{"compound": "Co_3 on NH-terminated TiN(111), NH filling every site of the next N layer", "system": "unreacted on the surface", "method": "RPBE", "remark": "the same calculation in r2SCAN+rVV10 missed its lab check; an idealized termination", "energy of the heaped or upright form less the flat-lying form [eV]": 2.23}